Simulation summary

crystal	space group	system	functional	remark	result
monoclinic HfO2	P21/c	Sc on Hf's site, in its lowest form at each charge	DFT (r2SCAN)	not checked against measurements	relaxation volume (charge state -1, electron reservoir at the VBM) 1.2 Å³; charge-state -1 relaxation volume, Fermi level pinned to the conduction band edge 0.3 Å³; rate of change of the formation energy with equibiaxial tensile strain in (001), charge -1, Fermi level at the top of the valence band -32 meV/%; strain derivative of the defect formation energy under uniaxial tension along [100], charge state -1, Fermi level at the VBM -44 meV/%
4H-silicon carbide	P6₃mc	interstitial Al atom (Alᵢ), in the energetically most favorable arrangement on its migration route	DFT (PBEsol)	not checked against measurements	relaxation volume (charge state +3, electron reservoir at the VBM) 11.8 Å³; charge-state +3 relaxation volume, Fermi level pinned to the conduction band edge 12.3 Å³
diamond cubic silicon	Fd-3m	F–H defect pair (Fᵢ–Hᵢ), lowest formation energy configuration for each q	DD-r2SCAN	-	relaxation volume ΔV_rel of the 0 charge state 15.2 Å³; strain derivative of the formation energy in charge state 0 under tensile biaxial strain in the (001) plane -119 meV/%; strain derivative of the defect formation energy for uniaxial stress along [110] (tensile strain positive), charge state 0, minimum over defect orientations -96 meV/%; rate of change of the formation energy with uniaxial-stress tensile strain along [110], q = 0, highest value over orientations -16 meV/%
bixbyite indium oxide	-	Al replacing In (Al_In), lowest formation energy configuration for each q	hybrid DFT (HSE06)	not checked against measurements	relaxation volume (charge state +1, electron reservoir at the VBM) -10.0 Å³; charge-state +1 relaxation volume, Fermi level pinned to the conduction band edge -4.1 Å³
beta-gallium oxide	-	Sn–O defect pair (Sn_Ga–Oᵢ), lowest formation energy configuration for each q	DD-r2SCAN	not checked against measurements	relaxation volume (charge state -1, electron reservoir at the VBM) 12.1 Å³; charge-state -1 relaxation volume, Fermi level pinned to the conduction band edge 4.9 Å³; rate of change of the formation energy with equibiaxial tensile strain in (001), charge -1, Fermi level at the top of the valence band -181 meV/%; strain derivative of the defect formation energy under uniaxial tension along [100], charge state -1, Fermi level at the VBM 65 meV/%
germanium-I	-	substitutional Mg (Mg_Ge), lowest formation energy configuration for each q	DD-r2SCAN	-	relaxation volume (charge state -2, electron reservoir at the VBM) 12.1 Å³; charge-state -2 relaxation volume, Fermi level pinned to the conduction band edge -3.4 Å³; rate of change of the formation energy with equibiaxial tensile strain in (001), charge -2, Fermi level at the top of the valence band -73 meV/%; strain derivative of the defect formation energy under uniaxial tension along [110], charge state -2, Fermi level at the VBM -36 meV/%
quartz (silica)	P3₂21	F–H defect pair (F_O–Hᵢ), lowest formation energy configuration for each q	DD-r2SCAN	the pair may not be bound; not checked against measurements	relaxation volume (charge state +2, electron reservoir at the VBM) -8.0 Å³; charge-state +2 relaxation volume, Fermi level pinned to the conduction band edge 33.4 Å³; rate of change of the formation energy with equibiaxial tensile strain in (001), charge +2, Fermi level at the top of the valence band 33 meV/%; strain derivative of the defect formation energy for uniaxial stress along [100] (tensile strain positive), charge state +2, E_F at the VBM, minimum over defect orientations -12 meV/%; max ∂E_form/∂ε for [100] uniaxial stress, tension positive, maximum taken over orientations, charge state q = +2, ε_F = VBM 56 meV/%
wurtzite gallium nitride	P6₃mc	interstitial Ag atom (Agᵢ), lowest formation energy configuration for each q	DD-r2SCAN	not checked against measurements	relaxation volume (charge state +1, electron reservoir at the VBM) 19.1 Å³; charge-state +1 relaxation volume, Fermi level pinned to the conduction band edge 25.1 Å³; rate of change of the formation energy with equibiaxial tensile strain in (001), charge +1, Fermi level at the top of the valence band -335 meV/%; strain derivative of the defect formation energy for uniaxial stress along [100] (tensile strain positive), charge state +1, E_F at the VBM, minimum over defect orientations -118 meV/%; max ∂E_form/∂ε for [100] uniaxial stress, tension positive, maximum taken over orientations, charge state q = +1, ε_F = VBM -102 meV/%
wurtzite AlN	P63mc	K on Al's site, in its lowest form at each charge	DD-r2SCAN	not checked against measurements	relaxation volume (charge state -1, electron reservoir at the VBM) 15.9 Å³; charge-state -1 relaxation volume, Fermi level pinned to the conduction band edge 8.9 Å³; rate of change of the formation energy with equibiaxial tensile strain in (001), charge -1, Fermi level at the top of the valence band -463 meV/%; strain derivative of the defect formation energy for uniaxial stress along [100] (tensile strain positive), charge state -1, E_F at the VBM, minimum over defect orientations -171 meV/%; max ∂E_form/∂ε for [100] uniaxial stress, tension positive, maximum taken over orientations, charge state q = -1, ε_F = VBM -153 meV/%
alpha-tungsten	-	interstitial He atom (Heᵢ), in the energetically most favorable arrangement on its migration route	DFT (PBEsol)	this method missed its lab check	defect relaxation volume 5.2 Å³
zinc-blende GaAs	F-43m	vacancy of As next to a vacancy of Ga, in its lowest form at each charge	DD-r2SCAN	-	relaxation volume (charge state -2, electron reservoir at the VBM) -24.2 Å³; charge-state -2 relaxation volume, Fermi level pinned to the conduction band edge -60.7 Å³; biaxial strain coefficient of the defect formation energy ((001) plane, tensile positive), lowest value over all orientations, charge state -2, Fermi energy at the valence-band edge 95 meV/%; maximum dE_f/dε over defect orientations for biaxial tensile strain in the (001) plane, q = -2, E_F at the VBM 198 meV/%; strain derivative of the defect formation energy for uniaxial stress along [110] (tensile strain positive), charge state -2, E_F at the VBM, minimum over defect orientations 40 meV/%; max ∂E_form/∂ε for [110] uniaxial stress, tension positive, maximum taken over orientations, charge state q = -2, ε_F = VBM 149 meV/%
C	Fd-3m	Sb on C's site, in its lowest form at each charge	hybrid DFT (HSE06)	-	relaxation volume ΔV_rel of the 0 charge state 17.4 Å³; strain derivative of the formation energy in charge state 0 under tensile biaxial strain in the (001) plane -899 meV/%; strain derivative of the defect formation energy for uniaxial stress along [110] (tensile strain positive), charge state 0, minimum over defect orientations -508 meV/%; rate of change of the formation energy with uniaxial-stress tensile strain along [110], q = 0, highest value over orientations -382 meV/%
alpha-Al2O3	R-3c	Si on Al's site next to interstitial O, in its lowest form at each charge	DFT (r2SCAN)	not checked against measurements	relaxation volume (charge state -3, electron reservoir at the VBM) 21.3 Å³; charge-state -3 relaxation volume, Fermi level pinned to the conduction band edge -2.6 Å³; rate of change of the formation energy with equibiaxial tensile strain in (001), charge -3, Fermi level at the top of the valence band -945 meV/%; strain derivative of the defect formation energy for uniaxial stress along [100] (tensile strain positive), charge state -3, E_F at the VBM, minimum over defect orientations -339 meV/%; max ∂E_form/∂ε for [100] uniaxial stress, tension positive, maximum taken over orientations, charge state q = -3, ε_F = VBM -326 meV/%
wurtzite zinc oxide	-	Ni–vacancy defect pair (Ni_Zn–Va_Zn), in the energetically most favorable arrangement on its migration route	DFT (r2SCAN)	a rival form or path lies close; not checked against measurements	relaxation volume (charge state -2, electron reservoir at the VBM) -0.3 Å³; charge-state -2 relaxation volume, Fermi level pinned to the conduction band edge -3.6 Å³